DFT results

r2SCAN run on rhombohedral Au3 Cu1 Mg4 in R-3m finished: colour CIELAB (L*) = 95, colour CIELAB (a*) = -1, colour CIELAB (b*) = 1, colour CIELAB (C*) = 1
r2SCAN run on KFeTiS3 in Cmcm finished: mean electron mass = 1.50 electron masses
r²SCAN+rVV10 run on tetragonal In2 Sn1 Te1 in I-42d finished: bulk over shear modulus = 2.30, longitudinal sound speed = 3.33 km/s, transverse sound speed = 1.75 km/s, mean sound speed = 1.96 km/s, Debye temperature = 177 K, minimum lattice thermal conductivity = 0.35 W/(m K)
r2SCAN run on monoclinic Co2 Sc2 Ti3 in C2/m finished: mean Bader charge (Sc) = 1.26 e, mean Bader charge (Ti) = 0.64 e, mean Bader charge (Co) = -2.21 e
r2SCAN run on monoclinic In2 Nb5 in C2/m finished: nearest neighbours (Nb–Nb) = 2.77 Å, nearest neighbours (Nb–In) = 2.95 Å
r2SCAN run on cubic Na3 O12 Sc2 V3 in Ia-3d finished: field gradient Vzz (Na) = -0.42 ×10²¹ V/m², field gradient's asymmetry (Na) = 0.13, quadrupole coupling size (Na) = 1.07 MHz, highest NQR line (Na) = 0.534 MHz, field gradient Vzz (Sc) = 1.49 ×10²¹ V/m², field gradient's asymmetry (Sc) = 0.00
r²SCAN+rVV10 run on hexagonal Ba3 N1 P1 in P6_3/mmc finished: field gradient Vzz (Ba) = -7.07 ×10²¹ V/m², field gradient's asymmetry (Ba) = 0.40, quadrupole coupling size (Ba) = 40.3 MHz, highest NQR line (Ba) = 20.7 MHz, field gradient Vzz (P) = 1.29 ×10²¹ V/m², field gradient's asymmetry (P) = 0.00
HSE06 run on trigonal Cs1 F6 K1 Nb1 in P-31c finished: theoretical least direct gap = 2.44 eV
r2SCAN run on orthorhombic Ga2 Pd1 Sr3 in Pnma finished: field gradient Vzz (Pd) = 7.07 ×10²¹ V/m², field gradient's asymmetry (Pd) = 0.12, quadrupole coupling size (Pd) = 113 MHz, highest NQR line (Pd) = 33.8 MHz
r2SCAN run on tetragonal Ca1 O2 S1 Sn1 in P4mm finished: electrons per atom (filled shells, Sn 5s) = 0.8, band centre from the valence band top (filled shells, Sn 5s) = -6.89 eV, electrons per atom (filled shells, Sn 5p) = 1.2, band centre from the valence band top (filled shells, Sn 5p) = -4.58 eV, electrons per atom (filled shells, O 2p) = 5.1, band centre from the valence band top (filled shells, O 2p) = -2.53 eV
r²SCAN+U run on orthorhombic K2Co3(SO4)3(OH)2·2H2O in Cmc2_1 finished: electrons per atom (filled shells, K 3p) = 6.0, band centre from the valence band top (filled shells, K 3p) = -12.06 eV, electrons per atom (filled shells, Co 3d) = 7.2, band centre from the valence band top (filled shells, Co 3d) = -2.29 eV, electrons per atom (filled shells, H 1s) = 0.3, band centre from the valence band top (filled shells, H 1s) = -7.45 eV
r2SCAN run on rhombohedral Na6 O6 W1 in R-3 finished: distance to the next valence band = 0.00 eV
HSE06 run on triclinic C18H16BrFO2 in P1 finished: theoretical band gap = 4.86 eV
r2SCAN run on tetragonal Ba1 In2 Pd1 Rh1 in P4/nmm finished: interband ε2 (0.5 eV) = 52, interband ε2 (0.75 eV) = 38, interband ε2 (1 eV) = 35, interband ε2 (1.25 eV) = 27, interband ε2 (1.5 eV) = 20, interband ε2 (2 eV) = 15
r²SCAN+rVV10 run on Ba5GaI5 in C2/m finished: nearest neighbours (Ba–Ga) = 3.24 Å, nearest neighbours (Ba–I) = 3.49 Å
r2SCAN run on triclinic Ni3 Pt7 in P-1 finished: states at Fermi level with spin-orbit coupling = 1.01 per eV per atom, cohesive energy with spin-orbit coupling = 5.04 eV/atom